First-principles data

Compound  Space group  System  Functional  Computed band-gap energy [eV]
CdN6  C2  under 5 GPa  DD-r2SCANH  3.84